Calculated properties

Mo2Ta5Pd2N6 (space group No. 156), (0001) face / r2SCAN meta-GGA (remark: on the second side of (0001), next to Pd) / dissociation barrier of adsorbed H2 (r2SCAN) 0.19 eV / r²SCAN transition state energy for dissociative chemisorption of H2 -0.08 eV / E_ads(dissociated H2, adjacent fragments, r2SCAN) -0.76 eV
ordered ZnTe0.125Se0.875 (space group No. 216), (110) face / r2SCAN meta-GGA (remark: on the ZnSe side of (110), nearest to Se and Zn) / dissociation barrier of adsorbed H2 (r2SCAN) 1.28 eV / ΔE‡_diss from H2(g) (r²SCAN) 1.23 eV / E_ads(dissociated H2, adjacent fragments, r2SCAN) 1.12 eV / r²SCAN transition state energy for dissociative chemisorption of H2 1.23 eV
Rh7Au5Be10 (space group Amm2), (001) surface / r2SCAN meta-GGA (remark: on the RhAu side of (001), next to Rh) / dissociation barrier of adsorbed H2 (r2SCAN) 0.25 eV / r²SCAN transition state energy for dissociative chemisorption of H2 -0.67 eV
Pd3Rh4 (space group No. 166), (0001) face / r2SCAN meta-GGA (remark: on (0001), next to Pd) / dissociation barrier of adsorbed H2 (r2SCAN) 0.14 eV / r²SCAN transition state energy for dissociative chemisorption of H2 -0.05 eV / E_ads(dissociated H2, adjacent fragments, r2SCAN) -0.75 eV
Pd6Ge2S (space group P-62m), (11-21) surface / r2SCAN meta-GGA (remark: on the PdS side of (11−21), next to Pd) / dissociation barrier of adsorbed H2 (r2SCAN) 0.14 eV / r²SCAN transition state energy for dissociative chemisorption of H2 -0.05 eV / E_ads(dissociated H2, adjacent fragments, r2SCAN) -0.45 eV
Au7Ni (space group No. 225), (111) face / r2SCAN meta-GGA (remark: on the NiAu3 side of (111), next to Au and Ni) / dissociation barrier of adsorbed H2 (r2SCAN) 0.28 eV / r²SCAN transition state energy for dissociative chemisorption of H2 -0.22 eV / E_ads(dissociated H2, adjacent fragments, r2SCAN) -0.48 eV
AlGaMo (space group No. 38), (001) face / r2SCAN meta-GGA (remark: on the Al side of (001), next to Mo) / dissociation barrier of adsorbed H2 (r2SCAN) 0.10 eV / E_ads(dissociated H2, adjacent fragments, r2SCAN) -0.73 eV / r²SCAN transition state energy for dissociative chemisorption of H2 -0.62 eV
SnNi2Mg3 (space group No. 227), (100) face / r2SCAN meta-GGA (remark: on the second side of (100), next to Ni) / dissociation barrier of adsorbed H2 (r2SCAN) 0.01 eV / E_ads(dissociated H2, adjacent fragments, r2SCAN) -0.71 eV
Cu2NiAl (space group P4/mmm), (111) surface / r2SCAN meta-GGA (remark: on (111), next to Ni) / dissociation barrier of adsorbed H2 (r2SCAN) 0.02 eV / r²SCAN transition state energy for dissociative chemisorption of H2 -0.20 eV
Ti6NbV7S26 (space group P-3), (0001) surface / r2SCAN meta-GGA (remark: on the Nb side of (0001), next to Nb) / dissociation barrier of adsorbed H2 (r2SCAN) 0.45 eV / E_ads(dissociated H2, adjacent fragments, r2SCAN) 0.00 eV
TaSr2Na3O6 (space group No. 70), (103) face / r2SCAN meta-GGA (remark: on (103), nearest to O) / dissociation barrier of adsorbed H2 (r2SCAN) 0.10 eV / E_ads(dissociated H2, adjacent fragments, r2SCAN) -0.24 eV / r²SCAN transition state energy for dissociative chemisorption of H2 0.00 eV
Ga18Zn3TaTi6 (space group No. 148), (0001) face / r2SCAN meta-GGA (remark: on (0001), next to Ta) / dissociation barrier of adsorbed H2 (r2SCAN) 0.36 eV / r²SCAN transition state energy for dissociative chemisorption of H2 -0.17 eV